| compound | system | method | remark | E_B(Al 2p3/2) (adsorbate-free surface E_vac = 0, calibrated to one experimental line) [eV] |
|---|---|---|---|---|
| clean AlN(10-10) surface | surface Al atom (bonded to 3 N, and to Cl of the adsorbate; level with the adsorbate-free surface's top heavy atom; one of 2 alike) beside the adsorbed product of the step Si2Cl6 → SiCl3* + SiCl3* (SiCl3 = trichlorosilyl), coverage 1.08 per nm² | HSE06 ΔSCF on r²SCAN+rVV10 geometries | its lab check passed, but had no case like this; its calibration, in a metal, may not carry over; the product may have lower forms | 77.90 |
| clean α-Al2O3(0001) slab | surface Al atom (bonded to 3 O, and to N of the adsorbate; 0.3 Å above the adsorbate-free surface's top heavy atom) beside intact adsorbed HNEt2, coverage 0.73 per nm² | HSE06 ΔSCF on r²SCAN+rVV10 geometries | its calibration, in a metal, may not carry over | 78.12 |